| formula | space group | theory | remark | E_f [eV atom⁻¹] |
|---|---|---|---|---|
| Zn₅S₂SeTe₂ | R3m | LDA | - | -0.62 |
| ZnInGaTe4 | I-4 | rev-vdW-DF2 | - | -0.45 |
| SrAlInSnO6 | R3 | MACE-MPA-0 (machine-learned potential) | - | -2.33 |
| PdSnSeS₂ | C2/m | LDA | doubtful: it includes the strain energy of another functional's geometry | -0.36 |
| half-Heusler VCoGe | - | HSE06 | - | -0.29 |
| Cd₆S₃Se₂Te | P31m | PBEsol | - | -0.55 |
| ZrPtIn₅ | P4/mmm | PBEsol | - | -0.30 |
| Ir4N | Pm-3m | vdW-DF-cx | - | 0.68 |
| Ba₂SeF₂ | I4/mmm | PET-MAD-S 1.6+D3(BJ) (machine-learned potential) | - | -3.51 |
| YNiSb | P63/mmc | PBEsol | - | -0.86 |
| CaYCuAg | F4̄3m | OFR2 | - | -0.17 |
| LiZn2AlO4 | I-42m | optB88-vdW | - | -2.31 |